With r2SCAN, we obtain for Ti₃Ni₃GeSi₂ in Imm2 a crystallographic density D_x of 5.751 g/cm3, an average nearest-neighbor distance of 2.384 Å, a unit-cell edge length a of 3.937 Å, a unit-cell parameter b of 11.81 Å, a lattice parameter c of 5.569 Å and an average nearest-neighbor distance at the 8-coordinate Ni site of 2.411 Å.

With r2SCAN, we obtain for HfZr₃Sb₂P₂ in P3m1 an atomic volume of 21.1 Å³/atom.

Calculations on Sn₉Si₇ in P3m1 (biaxial ε_∥ = +0.75%, (0001) plane) with r2SCAN yield an atomic volume of 28.4 Å³/atom.

Calculations on CdBiSeS in R3m with PET-OMat-S (machine-learned potential) yield a K_0 of 50 GPa.